Simulation summary

With r2SCAN+rVV10 with HSE06 band edges, we obtain for a Mg(Ga) center in monoclinic In2GaF5 in C2/c (remark: further charges may be stable) an E(0/−) - E_VBM of 1.03 eV and an E_CBM - E(0/−) of 1.88 eV.

With r2SCAN, we obtain for the (011) surface plane of orthorhombic Ba2Cu3O5 in Immm (top layer Ba, then O) an electron work function of 1.59 eV.

Calculations on the (011) surface plane of orthorhombic Y6Co2Ga in Immm (top layer Ga, then Y) with r2SCAN yield an electron work function of 3.33 eV.

With r2SCAN+rVV10, we obtain for tetragonal BaSe2 in I4_1/amd an E_f of -1.58 eV/atom.

Calculations on Si on Al's site next to a vacancy of Al in wurtzite AlN in P63mc with r2SCAN (remark: v_Al can rearrange into a lower defect) yield a pair binding energy (> 0 is attractive) for Si(Al)⁺ + V(Al)⁺ -> (Si(Al)-V(Al))²⁺ of -0.39 eV, a pair binding energy (> 0 is attractive) for Si(Al)⁺ + V(Al)⁰ -> (Si(Al)-V(Al))⁺ of 0.27 eV, a pair binding energy (> 0 is attractive) for Si(Al)⁺ + V(Al)⁻ -> (Si(Al)-V(Al))⁰ of 1.01 eV, a pair binding energy (> 0 is attractive) for Si(Al)⁺ + V(Al)²⁻ -> (Si(Al)-V(Al))⁻ of 1.39 eV and a pair binding energy (> 0 is attractive) for Si(Al)⁺ + V(Al)³⁻ -> (Si(Al)-V(Al))²⁻ of 1.83 eV.

Calculations on the (001) surface plane of tetragonal AgIn3As2S2 in P-4m2 (top layer half a layer of Ag, then S, from the bulk band edges) with r2SCAN+rVV10 yield an ionisation energy of 5.43 eV.

Calculations on the (10-10) surface of hexagonal BaTiO3 in P63/mmc (ending in half a plane of Ba2Ti2 over O) with r2SCAN yield a surface relaxation Δz of the outer Ba atoms (relative to the slab center, outward positive) of -0.08 Å and a surface relaxation Δz of the outer Ti atoms (relative to the slab center, outward positive) of -0.28 Å.

Calculations on VWTe4 in Cm with r2SCAN+rVV10 yield a volume of 25.0 Å³/atom.